DFT results

Q: What does HSE06 give for B2 InY (space group Pm-3m) (r2SCAN structure)?
A: The ρ₀ × λ, isotropic constant electron mean free path is 21.2 ×10⁻¹⁶ Ω m².

Task: estimate the scalar-relativistic r2SCAN result for an isolated system of one neutral magnesium atom and one neutral tantalum atom (lowest electronic state found, relative to the separate atoms) (remark: not checked against measurements; lacks spin-orbit coupling, which matters here).
Answer: pair interaction energy at an interatomic distance of 1.5 Å 14.98 eV, pair interaction energy at an interatomic distance of 1.6 Å 10.62 eV, pair interaction energy at an interatomic distance of 1.8 Å 5.357 eV, pair interaction energy at an interatomic distance of 2 Å 2.423 eV, pair interaction energy at an interatomic distance of 2.2 Å 0.680 eV and pair interaction energy at an interatomic distance of 2.4 Å -0.207 eV

Task: estimate the rev-vdW-DF2 result for the reaction Mo(PhMe)2(g) + 14 H2O(g) → Mo(s) + 14 CO(g) + 22 H2(g) (remark: this method missed its lab check, putting depositions too far uphill).
Answer: reaction energy (electronic) 23.40 eV, Gibbs free energy of reaction at 200 °C and 1 bar partial pressure of each gas 5.32 eV, Gibbs free energy of reaction at 300 °C and 1 bar partial pressure of each gas 2.54 eV and Gibbs free energy of reaction at 400 °C and 1 bar partial pressure of each gas -0.29 eV

Q: What does HSE06 give for Pd on Al's site in alpha-Al2O3 (space group R-3c) (with the pure elements as reservoirs) (remark: a hybrid suits this metal reservoir poorly; not checked against measurements)?
A: The formation energy with the Fermi level at midgap is 7.90 eV, the defect charge state q (EF at midgap) is -1 e, the formation energy E_f of the defect with charge +1 for a Fermi level at the top of the valence band is 5.44 eV, the formation energy E_f of the defect with charge 0 for a Fermi level at the top of the valence band is 8.35 eV, the formation energy E_f of the defect with charge -1 for a Fermi level at the top of the valence band is 11.95 eV and the formation energy E_f of the defect with charge -2 for a Fermi level at the top of the valence band is 17.68 eV.

Task: estimate the HSE06 result for a substitutional B impurity at the O site (B_O) in MgO (remark: the host's gap may be too narrow).
Answer: (-/2-) level relative to the valence band maximum 5.82 eV and (-/2-) level's depth below the conduction band minimum 0.72 eV

Q: What does PBEsol + Boltzmann transport with a constant mean free path give for A15 Mo3Al (space group Pm-3n) (r2SCAN structure) (remark: not checked against measurements)?
A: The [ρ(B) − ρ(0)]/ρ(0) (orbital, B ⊥ J, mean of three axes, Bλ = 100 T nm) is 1.6 %, the [ρ(B) − ρ(0)]/ρ(0) (orbital, B ⊥ J, mean of three axes, Bλ = 1000 T nm) is 35 %, the longitudinal orbital MR (three-axis average, field × mean free path = 100 T nm) is 0.47 % and the longitudinal orbital MR (three-axis average, field × mean free path = 1000 T nm) is 3.7 %.

Task: estimate the r2SCAN ΔSCF on HSE06 geometries result for a Si atom (bonded to 2 O at 1.61 to 1.63 Å and 2 Si at 2.32 to 2.35 Å; 2.3 Å from the defect's centre; 1.3 Å into the Si from the interface) at a regular Si-Si bond with added H (charge 0; spin moment 1 μB; 1.8 Å into the Si from the interface) in a stack of Si(001)–SiO₂ interface model 2 (remark: atoms' shifts narrowly missed their lab check; one small model of the interface; the mean of any spin-split line; atoms move off their sites; the passivant doesn't stay bonded at the defect; the named bond stays whole, and another breaks; the frozen core made Si's shifts 12% too large in test molecules).
Answer: Si 2p binding energy shift with respect to the average in the interior of defect-free silicon 1.60 eV

Q: What does r2SCAN-D4//ωB97X-D3(BJ) give for the gas-phase reaction CoCp(CO) + SiF(OH)(OSiH3)2 → CoH(OSiF(OSiH3)2)Cp(CO) (second reactant: a molecular model of a silanol beside a fluoride; surface modeled: silica) (remark: not checked against measurements)?
A: The Δ‡H at 298 K (singlet PES, referenced to separated reactants) is 28.4 kJ/mol.

Task: estimate the r2SCAN+rVV10 result for a free-standing (001) film of 3 cation layers cut from polar orthorhombic (Pca21) ZrO2 (polar axis c, 1×2 cell, with 1 × (O²⁻ added on the positive face and O²⁻ taken off on the negative face) per 53 Å² cell) (remark: not checked against measurements; it may have no barrier to the lower form; rough, as the bare film leaves this phase; only metastable).
Answer: total-energy difference from the pristine slab per charge pair introduced at the surfaces (negative = stabilizing) 2.973 eV

Q: What does ωB97X-D3(BJ) give for the gas-phase reaction SiCl3(CH2CH2CH3) + Si(NH2)(OSiH3)3 → SiCl2(NH2)(CH2CH2CH3) + SiCl(OSiH3)3 (second reactant: a molecular model of an amino group on oxide; surface modeled: silicon oxynitride)?
A: The length of the new silicon–nitrogen bond in the first reaction product is 1.70 Å, the MBO(Si–N) for the new bond in the first product is 1.28, the partial atomic charge (Hirshfeld) on Si in product 1 is 0.40 e, the distance between the newly bonded Si and Cl atoms in the second product is 2.06 Å, the Si–Cl Mayer bond order in the second product (new bond) is 1.12 and the Hirshfeld charge of the reaction-site Si atom in the second product is 0.57 e.

Task: estimate the r²SCAN result for a Ga atom (bonded to 4 O at 1.81 to 1.90 Å) in a-In–Ga–Zn–O with cation ratio In:Ga:Zn = 1:4:1 (defect-free, quenched sample 1) (remark: such values missed their lab check; a learned potential made the glass).
Answer: ⁷¹Ga quadrupolar coupling constant C_Q 15.5 MHz and EFG asymmetry parameter η 0.60

Q: What does scalar-relativistic r2SCAN give for an isolated system of one neutral selenium atom and one neutral rhenium atom (lowest electronic state found, spin-unrestricted)?
A: The ⟨S²⟩ value at R = 0.35 Å is 0.76, the ⟨S²⟩ value at R = 0.4 Å is 3.75, the ⟨S²⟩ value at R = 0.45 Å is 3.75, the ⟨S²⟩ value at R = 0.5 Å is 0.77, the ⟨S²⟩ value at R = 0.6 Å is 0.76 and the ⟨S²⟩ value at R = 0.7 Å is 0.76.

Task: estimate the r²SCAN result for an O atom (bonded to 1 In and 2 Ga; 3.28 Å from the defect) at interstitial H (charge -1; as a hydroxyl; nearest metals Ga at 2.5 Å, In at 2.6 Å, In at 2.9 Å, Ga at 2.9 Å and In at 3.0 Å) in low-density amorphous InGaZnO₄ (5.24 g/cm³) (remark: not checked against measurements; a learned potential made the glass; metals trap two of the electrons, and in HSE06 such forms are almost never as stable as charge +1; includes a lasting rearrangement of the glass; without the cell's charged background, about 0.2 eV higher per unit of positive charge; with the core hole its sign may differ).
Answer: initial-state oxygen 1s core-electron binding energy minus its mean value in the film without defects 0.43 eV and initial-state contribution to the O 1s binding energy shift, referenced to the same atom with no defect present 0.03 eV

Task: estimate the HSE06 result for a substitutional Pd impurity (Pd_Si) in Si (net spin 1 μB at charge +1 and 0 μB at charge 0) (remark: the spin is unsure; the carrier changes its orbital on the way; such barriers missed their lab check, and real ones can be far lower).
Answer: activation barrier for capture of a hole at charge 0, Marcus model 0.03 eV

Task: estimate the r2SCAN+rVV10//rev-vdW-DF2 result for the reaction Ru(dmbd)(CO)3(g) + 3 N2H4(g) → Ru(s) + 6 HCN(g) + 3 CO(g) + 8 H2(g) (dmbd: 2,3-dimethylbutadiene) (remark: this method missed its lab check, putting depositions too far uphill).
Answer: reaction energy (electronic) 11.93 eV, Gibbs free energy of reaction at 200 °C and 1 bar partial pressure of each gas 1.02 eV, Gibbs free energy of reaction at 300 °C and 1 bar partial pressure of each gas -0.77 eV and Gibbs free energy of reaction at 400 °C and 1 bar partial pressure of each gas -2.59 eV

Task: estimate the r2SCAN with half a core hole result for an O atom (of a hydroxyl; neighbours In at 2.16 Å (which has 6 O), In at 2.16 Å (6 O), Zn at 2.39 Å (5 O); H at 0.985 Å; 0.98 Å from the defect) at interstitial H (charge +1; as a hydroxyl; nearest metals Zn at 2.2 Å, In at 2.5 Å, In at 2.6 Å, In at 2.7 Å and In at 2.9 Å) in a-In–Ga–Zn–O with cation ratio In:Ga:Zn = 10:1:1 (1 eV broadening, energy scale calibrated to ZnO's measured peak) (remark: not checked against measurements; a learned potential made the glass).
Answer: oxygen K-edge photoabsorption cross section at peak 1 of 2 1.07 Mb and σ_peak (O K-edge, 2nd of 2 peaks) 1.12 Mb

Task: estimate the transition-state theory on ωB97M-V//r2SCAN+rVV10 result for the reaction [C4H9O3P]H* + Hf(NEtMe)4 → [C4H9O3P]Hf(NEtMe)3* + HNEtMe (Hf(NEtMe)4 = tetrakis(ethylmethylamido)hafnium) at a full inhibitor layer of butylphosphonic acid (bound by BuPO3H2 + OH* → PC4H10O3* + H2O; 3.3 per nm²), less one molecule per cell, on amorphous HfO₂ with 6.7 OH per 100 Å² of surface (1.19 nm² cell, gas at 10 Pa) (remark: not checked against measurements; an unconfirmed saddle; one patch of a glass that a learned potential made; other bonds change too; with estimated vibrations).
Answer: log kb (base 10, backward reaction, s⁻¹) at 250 °C 7.5

Q: What does RPBE//rev-vdW-DF2 give for the reaction SiBr3Cl* → SiBr3* + Cl* on Si-terminated TiSi(210) (axes b < c < a) (remark: the path may rise further; only an estimate, as no saddle converged)?
A: The energy of the activated complex relative to the reactant in the gas phase is 0.51 eV.

Task: estimate the ωB97X-D3(BJ) result for gaseous Co(allyl)(CO)3 (name: (allyl)tricarbonylcobalt).
Answer: zero point energy (ZPE) 2.653 eV

Task: estimate the rev-vdW-DF2 result for the reaction Cu(hfac)* + H* → Cu* + Hhfac* on Al-terminated θ-CuAl2(001) (Hhfac: hexafluoroacetylacetone (enol), hfac: hexafluoroacetylacetonate) (remark: this method missed its lab check; a lower path, on which other bonds change too, may exist).
Answer: ETS − EIS, with the reactants adsorbed separately as the initial state 1.54 eV

Q: What does r2SCAN-D4//PBE0-D3(BJ) give for the gas-phase reaction MoCp(allyl)(CO)2 + NH3 → MoCp(NH2)(CO)2 + propene (remark: not checked against measurements; the barrier from the reactants' complex may be much higher)?
A: The single-step enthalpy barrier at 298 K from separated reactants is 95.3 kJ/mol.

Q: What does RPBE on r2SCAN+rVV10 geometries give for a short-circuited TiN(111)/Hf₀.₅Zr₀.₅O₂(001)/TiN(111) capacitor with a polar Pca2_1 film and Ti-terminated electrodes (8 cation planes thick, ordered alloy, rock-salt TiN strained to fit the film, abrupt single-domain model, polarization counted from cubic fluorite, with 1/2 N added for each outermost cation at its top interface) (remark: not checked against measurements; a band edge is near the Fermi level in r2SCAN+rVV10, so carriers may spill into the film)?
A: The change in mean electron barrier of both interfaces on polarization reversal (Pup − P_down) is -0.22 eV.

Q: What does CCSD(T)//PBE0-D3(BJ) give for the gas-phase reaction As(nPr)3 → AsH(nPr)2 + propene (remark: not checked against measurements)?
A: The ΔH(298 K) of reaction is 98.4 kJ/mol.

Task: estimate the PBEsol result for O in an interstitial position (Oᵢ) in zinc-blende BAs (neutral) (remark: from a small supercell, whose images affect the defect strongly; rough, as an atom is too loosely held to be harmonic).
Answer: O–B stretching force constant for the nearest B atom 28.0 eV/Å², O–As stretching force constant for the nearest As atom 23.1 eV/Å², bond-stretching force constant between oxygen and its 2nd closest arsenic atom 4.4 eV/Å² and k_stretch(O–B) for the 2nd–3rd closest B atoms to O 2.4 eV/Å²